Task: estimate the DFT-r2SCAN result for an O atom (bonded to 1 In and 2 Ga; 3.97 Å from the defect) at an O vacancy holding one H (charge +1; as H on metal; the missing O was bonded to 3 In and 1 Ga; nearest metals In at 2.0 Å, In at 2.1 Å, Ga at 2.4 Å, In at 2.6 Å and In at 3.8 Å) in amorphous In-Ga oxide (In:Ga = 1:1) (remark: such values missed their lab check; a learned potential made the glass).
Answer: ¹⁷O quadrupolar coupling constant C_Q 4.18 MHz and quadrupolar asymmetry parameter ηQ 0.26

Q: What does rev-vdW-DF2 give for Al(CH3)3 adsorbed on Al-terminated Al3Ti(110) precovered with 3.6 CH3CH(CH3)O per nm² (1.4 nm² cell) (remark: this method missed its lab check on clean surfaces; an adsorbed state may be short-lived)?
A: The adsorption energy E_ads (negative = bound) is -0.39 eV.

Task: estimate the rev-vdW-DF2 result for an ordered monolayer of the sulfonic acid C6H6O3S (R-SO3H → RSO3* + ½ H2, R = phenyl) on bare Ta(110) surface (grafting density 5.21 molecules/nm², 2 per simulation cell) (remark: not checked against measurements).
Answer: work function of the surface without the monolayer 5.01 eV

Q: What does r²SCAN-D4//ωB97X-D3(BJ) give for the gas-phase oxidative addition Pt(CH3)2 + HF → PtH(CH3)2F (remark: the same calculation in ωB97M-V missed its lab check on transition metals' reaction enthalpies)?
A: The ΔH_rxn at 298 K is -43.2 kJ/mol.